First-principles data

crystal  symmetry  case  theory  remark  average electron effective mass [mₑ]
tetragonal sodium niobate  P4/mbm  +2% (110) biaxial strain, out-of-plane dimension fixed  PBE  doubtful  0.42
Cd3 S1 Se1 Te1  Imm2  -  r2SCAN  -  0.10